First-principles data

[r2SCAN+U] Lu₂NiO₅ (C2/m): volumetric mass density = 8.50 g/cc, decomposition energy (negative if stable) = 81 meV per atom
[r2SCAN+U] MgZn4VO6 (C2/m): formation energy = -1.92 eV atom⁻¹
[r²SCAN] ZrNi₂S₄ (Cm): volumetric mass density = 4.57 g/cc, decomposition energy (negative if stable) = 73 meV per atom, cohesive energy E_c = 4.79 eV atom⁻¹
[r²SCAN] InRuO3 (P6322): formation energy = -1.27 eV atom⁻¹
[r²SCAN] Co₂Th(105) surface (I4₁/amd): work function = 3.54 eV
[r2SCAN+rVV10] Ir₂CrO₇ (P2₁/c) (remark: the magnetic order is undecided): maximum local moment m_max = 1.34 Bohr magnetons, magnetization = 0.00 T, magnitude of the spin polarization at the Fermi level = 0.00 %, energy advantage of parallel spin alignment over the best alternative arrangement = -3 meV per magnetic atom
[r2SCAN+rVV10] ZnCO₃·5H₂O (P-1): K_0 = 30 GPa
[r2SCAN+U] CrNaRb₂F₆ (Fm-3m): K_0 = 49 GPa
[r2SCAN+rVV10] Sn₂Al₂CuP₅ (C2): theoretical energy gap = 0.83 eV
[r²SCAN] CrNaTe₂ (P6₃/mmc): volumetric mass density = 5.12 g/cc, decomposition energy (negative if stable) = 20 meV per atom, cohesive energy E_c = 3.02 eV atom⁻¹
[r²SCAN] MnTe2 (Fd-3m): magnetic moment per atom = 1.02 Bohr magnetons per atom
[r²SCAN] inverse spinel dimagnesium titanate (Imma): magnetic moment per atom = 0.00 Bohr magnetons per atom